Experiment gives GeO2 (phase not stated) a formation enthalpy of -1.904 eV/atom (298 K). GeO2 [P63/mmc] was studied in DFT (PBEsol), where its E_f equals -1.57 eV atom⁻¹.